First-principles data

compound	space group	case	theory	remark	result
α2-trititanium aluminide	-	gold at the titanium position (Au$_\text{Ti}$), 1/18 substitution	DFT-r2SCAN	-	lattice constant a 5.752 Å; lattice constant c 4.620 Å; mean distance from the doped site to its 12 nearest neighbours 2.871 Å; change in volume per atom -0.115 %
CoSc$_{2}$SiGe	C2/m	hafnium at the scandium position (Hf$_\text{Sc}$) (6-fold site), 1/12 substitution	DFT-r2SCAN	-	lattice constant a 9.895 Å; lattice constant b 3.940 Å; lattice constant c 9.526 Å; mean distance from the doped site to its 6 nearest neighbours 2.817 Å; change in volume per atom -0.455 %
InZn$_{3}$AgS$_{5}$	P1	tellurium at the sulfur position (Te$_\text{S}$) (site 5 of 10), 1/20 substitution	DFT-HSE06	-	lattice constant a 6.482 Å; lattice constant b 6.884 Å; lattice constant c 10.50 Å; mean distance from the doped site to its 4 nearest neighbours 2.673 Å; change in volume per atom 1.823 %
Sc3Rh2In3	P-62m	-	DFT-r2SCAN	-	lattice constant a 7.452 Å; lattice constant c 3.288 Å; density 7.194 g/cm³; mean distance to the nearest neighbour 2.827 Å; mean distance from Sc to its 12 nearest neighbours 3.040 Å
Ni$_{8}$PtCoFe$_{2}$	P2/m	manganese at the iron position (Mn$_\text{Fe}$), 1/4 substitution	DFT-PBEsol	-	lattice constant a 5.015 Å; lattice constant b 3.506 Å; lattice constant c 7.899 Å; mean distance from the doped site to its 12 nearest neighbours 2.492 Å; change in volume per atom 0.359 %
Mo$_{2}$Ti$_{4}$Si$_{5}$	C2/c	-	DFT-r2SCAN	-	lattice constant a 9.213 Å; lattice constant b 16.46 Å; lattice constant c 5.017 Å
Cu$_{2}$ZnSiSe$_{4}$ (copper zinc silicon selenide)	Pmn2$_{1}$	calcium at the copper position (Ca$_\text{Cu}$), 1/8 substitution	DFT-r2SCAN	-	lattice constant a 7.911 Å; lattice constant b 6.893 Å; lattice constant c 6.466 Å; mean distance from the doped site to its 4 nearest neighbours 2.776 Å; change in volume per atom 4.296 %
CoTiSi	P31m	lutetium at the titanium position (Lu$_\text{Ti}$), 1/9 substitution	DFT-r2SCAN	-	lattice constant a 6.010 Å; lattice constant c 3.734 Å; mean distance from the doped site to its 15 nearest neighbours 2.873 Å; change in volume per atom 2.329 %
Pd$_{7}$La	Fm-3m	cerium at the lanthanum position (Ce$_\text{La}$), 1/4 substitution	DFT-r2SCAN	-	lattice constant a 8.078 Å; mean distance from the doped site to its 12 nearest neighbours 2.812 Å; change in volume per atom -0.708 %
Zn$_{2}$Ba$_{3}$Ge$_{4}$	C2/m	-	DFT-r2SCAN	-	lattice constant a 12.51 Å; lattice constant b 4.384 Å; lattice constant c 9.034 Å; density 5.593 g/cm³; mean distance to the nearest neighbour 2.814 Å; β of the conventional cell 92.93 °
ordered TaW$_{0.5}$Mo$_{2.5}$	Fmmm	-	DFT-r2SCAN	doubtful: the k-mesh, or the interpolation on it, may be too coarse	lattice constant a 6.366 Å; lattice constant b 6.363 Å; lattice constant c 12.77 Å
GaIn$_{7}$P$_{6}$As$_{2}$	Pm	-	DFT-r2SCAN	-	lattice constant a 7.229 Å; lattice constant b 4.173 Å; lattice constant c 13.83 Å